Simulation summary

Within PBE0-D3(BJ)//ωB97X-D3(BJ), the gas-phase dissociative electron attachment e⁻ + Te(tBu)F → TeF⁻ + tBu (remark: not checked against measurements) is found to have a thermochemical threshold energy at 0 K of -0.06 eV.
an N vacancy near the interface of Si3N4 on polar GaN surfaces (1.8 Å into the amorphous Si3N4 from interface 2, the N face, (000-1), of GaN against Si3N4, total charge +2, reaction: H in the N vacancy → the vacancy + H on a nearby anion) was studied in HSE06 + transition-state theory with a kT/h prefactor (remark: one path at one site in one model; not checked against measurements), where its log10 of the zero-point-corrected forward rate per second (at 125 °C) equals -25.5, its log10 of the zero-point-corrected forward rate per second (at 400 °C) equals -9.6, its log10 of the zero-point-corrected reverse rate per second (at 125 °C) equals -2.1 and its log10 of the zero-point-corrected reverse rate per second (at 400 °C) equals 4.3.
A C–Si defect pair (C(O)–Si(Hf)) in monoclinic HfO2 (-2 charge state, on the oxygen site with 4 hafnium neighbors between 2.14 and 2.25 Å) was studied in DFT-r2SCAN (remark: such values missed their lab check), where its initial-state O 1s binding-energy shift from the perfect crystal (one atom 3.2 Å from the defect's centre) equals -1.08 eV, its initial-state O 1s binding-energy shift from the perfect crystal (one atom 3.5 Å from the defect's centre) equals -0.44 eV, its initial-state O 1s binding-energy shift from the perfect crystal (one atom 3.6 Å from the defect's centre) equals -0.48 eV and its initial-state O 1s binding-energy shift from the perfect crystal (one atom 3.8 Å from the defect's centre) equals -0.44 eV.
Within collision theory for hard spheres 5 Å across, the gas-phase oxidative addition RhCp + SiH2Cl2 → RhH(SiHCl2)Cp (remark: not checked against measurements; no saddle was found, and the real rate may be far lower; needs a change of spin, so may be far slower; may be far slower at low pressure) is found to have a log10 of an upper bound on the rate constant in cm³ molecule⁻¹ s⁻¹ (100 °C, singlet path, high-pressure limit) of -9.6, a log10 of an upper bound on the rate constant in cm³ molecule⁻¹ s⁻¹ (200 °C, singlet path, high-pressure limit) of -9.5, a log10 of an upper bound on the rate constant in cm³ molecule⁻¹ s⁻¹ (300 °C, singlet path, high-pressure limit) of -9.5 and a log10 of an upper bound on the rate constant in cm³ molecule⁻¹ s⁻¹ (400 °C, singlet path, high-pressure limit) of -9.4.
Within RPA@PBEsol//r²SCAN+rVV10, atomic Cl adsorbed on TiN(111), with a full layer of O in the places of the next N (surface coverage 1.08 /nm²) (remark: not checked against measurements; an idealized termination; a bond of the surface opens) is found to have an adsorption energy (negative if bound) of -2.85 eV.
An O atom (bonded to 3 In and 1 Zn; 3.53 Å from the defect) at interstitial H (charge +1; as a hydroxyl; nearest metals Zn at 2.3 Å, In at 2.6 Å, In at 2.6 Å, Zn at 2.6 Å and In at 2.9 Å) in a-InZnO (In:Zn = 2:1) was studied in DFT-r2SCAN (remark: such values missed their lab check; a learned potential made the glass), where its quadrupole coupling C_Q of ¹⁷O equals 2.44 MHz and its field-gradient asymmetry η equals 0.51.
Within LAK on r²SCAN geometries, a Zn atom (bonded to 4 O at 1.92 to 1.99 Å) in amorphous InGaZnO4 (cooled at 270 K/ps) (defect-free, quenched sample 7) (remark: such values missed their lab check; a learned potential made the glass) is found to have a quadrupole coupling C_Q of ⁶⁷Zn of 17.9 MHz.
Within r²SCAN with semicore states, an O atom (bonded to 2 In and 2 Zn at 1.94 to 2.10 Å) in a-InGaZnO (In:Ga:Zn = 2:1:1) (defect-free quenched configuration #4) (remark: such values missed their lab check; a learned potential made the glass) is found to have a quadrupole coupling C_Q of ¹⁷O of 1.68 MHz.